{"formula": "SiMe4 adsorbed on bare rutile TiO2(110)", "case": "not dissociated, surface concentration 0.87E14 cm-2", "xc": "RPBE-D3//r²SCAN+rVV10", "remark": "not checked against measurements; depends on the slab's thickness", "adsorption energy (negative if bound) [eV]": -0.82}
{"formula": "a-InGaZnO (In:Ga:Zn = 1:3:6) with one O atom replaced by F", "case": "in place of O that was bonded to Zn at 1.92 and 1.97 Å, Ga at 2.03 Å and In at 2.23 Å, Fermi energy at the conduction band edge, with respect to ½F2 and ½O2", "xc": "DD-PBE0", "remark": "a learned potential made the glass; not checked against measurements; one site in one model; a lower form of another sort isn't counted", "formation energy in charge state +1 [eV]": 0.02}
{"formula": "gaseous HfCl3Br", "case": "name: bromotrichlorohafnium", "xc": "ωB97M-V without VV10//ωB97X-D3(BJ)", "μ [D]": 0.11}
{"formula": "reaction MoH2Cp2* → MoH2(Cp)* + (Cp)* on Mo(110) precovered with 6.8 O per nm²", "case": "slab area 1.75 × 10⁻¹⁴ cm² per cell", "xc": "harmonic transition-state theory on optB88-vdW//rev-vdW-DF2", "remark": "the same calculation in rev-vdW-DF2 missed its lab check on clean surfaces' barriers; may be too fast, as any rise to the separated fragments isn't counted", "log10 of the forward rate constant in s⁻¹ at 200 °C": 11.9, "log10 of the forward rate constant in s⁻¹ at 300 °C": 12.0, "log10 of the forward rate constant in s⁻¹ at 400 °C": 12.2, "log10(reaction probability per collision from the gas) at 300 °C, site blocking by the layer ignored": 0.0}
{"formula": "AlN (wurtzite), Ga content 8.33% and Y content 8.33% of cation sites", "case": "zero stress, one Al40Ga4Y4N48 special quasirandom structure (SQS), single-domain", "xc": "DFT-LDA", "remark": "the same calculation in r2SCAN+rVV10 missed its lab check", "d33 [pm/V]": 7.6, "d31 [pm/V]": -3.2, "d15 [pm/V]": -4.3, "thin-film piezoelectric coefficient d33,f along c, substrate-clamped [pm/V]": 5.25}
{"formula": "Zr", "sg": "P63/mmc", "case": "vacancy-mediated migration of Ti, replacing zirconium, with a zirconium-site vacancy as its partner", "xc": "optB86b-vdW on r²SCAN geometries", "remark": "not checked against measurements", "activation energy for migration within the (001) plane [eV]": 0.82, "Em (3D), upper bound [eV]": 0.91, "highest saddle-point energy for solute jumps, relative to the most stable solute–vacancy pair [eV]": 0.82, "solute–vacancy binding energy (positive = attractive) [eV]": 0.01}
{"formula": "amorphous In-Ga-Zn oxide (In:Ga:Zn = 10:1:1)", "xc": "HISS", "remark": "a learned potential made the glass; larger cells give narrower gaps", "theoretical energy gap including band-tail states [eV]": 2.95}
{"formula": "clean (0001) surface of ruthenium", "case": "O atom (in C4O4W; bonded to C, and to Ru of the surface; one of 2 alike) of the adsorbed product of the step W(CO)5* → W(CO)4* + CO* (earlier: W(CO)6 dissociates at its bond to CO), surface concentration Γ = 0.99 nm⁻²", "xc": "r²SCAN ΔSCF on r²SCAN+rVV10 geometries", "remark": "its lab check passed, but had no case like this; the product may have lower forms", "binding energy Eb of the oxygen 1s level with respect to the Fermi energy after calibration to one experimental line [eV]": 530.98}
{"formula": "SiCl2 adsorption complex on clean Cu(111)", "case": "not dissociated, surface concentration 1.14E14 cm-2", "xc": "r²SCAN+rVV10", "remark": "this method missed its lab check; a lower site may have been missed; at best metastable, as a reacted form is lower in r2SCAN+rVV10", "adsorption energy (negative if bound) [eV]": -2.37}
{"formula": "SiMe2Cl2 adsorbed on α-quartz SiO2(0001) with 9.7 geminal silanols per nm²", "case": "coverage 0.70 per nm², intact", "xc": "rev-vdW-DF2//r²SCAN+rVV10", "remark": "the same calculation in r2SCAN+rVV10 missed its lab check", "adsorption energy (negative if bound) [eV]": -0.32}
{"formula": "amorphous InGaZnO4 (cooled at 270 K/ps)", "case": "In atom (bonded to 6 O; 3.64 Å from the defect) at interstitial H (charge -1; as H on metal; nearest metals In at 1.8 Å, In at 1.9 Å, In at 2.6 Å, Zn at 3.2 Å and In at 3.6 Å)", "xc": "r²SCAN", "remark": "not checked against measurements; a learned potential made the glass; usually not the lowest form at this charge; without the cell's charged background, about 0.2 eV higher per unit of positive charge; with the core hole its sign may differ", "ΔEB(In 1s, initial state) with respect to the pristine-film In average [eV]": -0.33, "In 1s binding energy shift in the initial-state approximation, relative to the same atom without the defect [eV]": -0.01}
{"formula": "clean (-111) facet of m-ZrO2", "case": "etch step *Zr + *OH + HF(g) → *Zr-F + H2O(g) (HF turning OH into H2O; once the site has reacted with 1 HF), periodic surface cell, 1.33 nm² in area", "xc": "r²SCAN+rVV10", "remark": "not checked against measurements", "energy of the separated products relative to the separated reactants [eV]": -0.46, "energy of reaction from the isolated reactants to the adsorbed products, without desorption [eV]": -1.23, "desorption energy (E_des) of the gas-phase product [eV]": 0.77}